First-principles data

| Crystal | Space group | Theory | Remark | Result |
|---|---|---|---|---|
| tetragonal Ni$_9$ZnBi$_2$ | P4/mmm | r2SCAN-L | - | electronic density of states near the Fermi level (within about 0.4 eV) 0.742 states/eV per atom; spin polarization around the Fermi energy -13.47 %; maximum atom-resolved spin moment 0.370 μ_B |
| monoclinic Pb$_3$SnS$_4$ | C2/c | PBEsol | doubtful: it includes the strain energy of another functional's geometry | ΔE$_f$ -0.60 eV per atom |